Within r²SCAN with HSE06 band edges, potassium substituting for barium in BaMo₄O₁₆P₂ (I-42m, no. 121) (remark: further charges may be stable) is found to have a transition level above valence band (0/-1) of 1.48 eV and a transition level below conduction band (0/-1) of 1.74 eV.
V on Cu's site in Cu3VSe4 (P-43m) was studied in r²SCAN with HSE06 band edges (remark: further charges may be stable), where its transition level above valence band (+1/0) equals 0.70 eV, its transition level below conduction band (+1/0) equals 1.03 eV, its transition level above valence band (0/-1) equals 1.40 eV and its transition level below conduction band (0/-1) equals 0.34 eV.
Fluorine substituting for oxygen in hexagonal yttrium hydroxide was studied in HSE, where its transition level above valence band (+1/-1) equals 3.66 eV and its transition level below conduction band (+1/-1) equals 1.89 eV.
Interstitial Ti in zinc-blende ZnSe (F-43m) was studied in HSE (remark: further charges may be stable), where its transition level above valence band (+3/+2) equals 0.22 eV, its transition level below conduction band (+3/+2) equals 2.20 eV, its transition level above valence band (+2/+1) equals 1.60 eV and its transition level below conduction band (+2/+1) equals 0.81 eV.
Vanadium substituting for zirconium in NaO₄RhZr (Imma, no. 74) was studied in HSE, where its transition level above valence band (+1/0) equals 0.23 eV, its transition level below conduction band (+1/0) equals 2.85 eV, its transition level above valence band (0/-1) equals 1.53 eV, its transition level below conduction band (0/-1) equals 1.55 eV, its transition level above valence band (-1/-2) equals 2.29 eV and its transition level below conduction band (-1/-2) equals 0.79 eV.
Within HSE, fluorine substituting for selenium in AgCdCuSe₄Si (I-4, no. 82) is found to have a transition level above valence band (+1/0) of 1.36 eV and a transition level below conduction band (+1/0) of 0.01 eV.
A potassium vacancy in KLaTe₂ (R-3m, no. 166) was studied in r²SCAN+rVV10 with HSE06 band edges (remark: further charges may be stable), where its transition level above valence band (0/-1) equals 0.15 eV and its transition level below conduction band (0/-1) equals 2.06 eV.
Within r²SCAN with HSE06 band edges, Te on Bi's site in Bi3(TeO6)(BO3) (P63) is found to have a transition level above valence band (+1/-3) of 2.80 eV and a transition level below conduction band (+1/-3) of 1.23 eV.
Aluminum substituting for titanium in orthorhombic O₅TiY₂ was studied in HSE, where its transition level above valence band (+1/0) equals 0.83 eV, its transition level below conduction band (+1/0) equals 4.36 eV, its transition level above valence band (0/-1) equals 0.94 eV and its transition level below conduction band (0/-1) equals 4.25 eV.
Within r²SCAN with HSE06 band edges, silicon substituting for arsenic in cristobalite-type boron arsenate (remark: further charges may be stable) is found to have a transition level above valence band (0/-1) of 2.40 eV and a transition level below conduction band (0/-1) of 4.47 eV.
Magnesium substituting for indium adjacent to zinc substituting for indium in bixbyite indium(III) oxide was studied in PBE0 (remark: the host may rearrange around Mg_In–Zn_In(+1)), where its transition level above valence band (+1/0) equals 0.98 eV.
Within HSE, gallium substituting for aluminum adjacent to an oxygen vacancy in alpha-aluminum oxide is found to have a transition level above valence band (+2/0) of 3.23 eV, a transition level below conduction band (+2/0) of 4.88 eV, a transition level above valence band (0/-1) of 7.17 eV, a transition level below conduction band (0/-1) of 0.94 eV, a transition level above valence band (-1/-2) of 7.32 eV and a transition level below conduction band (-1/-2) of 0.78 eV.
Within HSE, sulfur substituting for oxygen adjacent to zinc substituting for gallium in monoclinic gallium(III) oxide is found to have a transition level above valence band (+3/+1) of 1.74 eV, a transition level below conduction band (+3/+1) of 2.45 eV, a transition level above valence band (+1/-1) of 1.97 eV and a transition level below conduction band (+1/-1) of 2.22 eV.
O vacancy in BaTa2O6 (P-31m) was studied in DD-RSH-CAM (remark: further charges may be stable), where its transition level above valence band (+2/0) equals 5.02 eV, its transition level below conduction band (+2/0) equals 2.61 eV, its transition level above valence band (0/-1) equals 6.18 eV, its transition level below conduction band (0/-1) equals 1.45 eV, its transition level above valence band (-1/-2) equals 6.70 eV and its transition level below conduction band (-1/-2) equals 0.93 eV.
Within r²SCAN with HSE06 band edges, Sr on Ag's site in Ag2MgSnS4 (I-4) (site 2c at 0 0.5 0.25) is found to have a transition level above valence band (+1/0) of 1.89 eV and a transition level below conduction band (+1/0) of 0.04 eV.
Bromine substituting for selenium in Bi₂Se₃ (bismuth(III) selenide) (C2/m, no. 12) (site 4i at 0.43 0 0.14) was studied in r²SCAN+rVV10 with HSE06 band edges, where its transition level above valence band (+1/0) equals 0.84 eV and its transition level below conduction band (+1/0) equals 0.00 eV.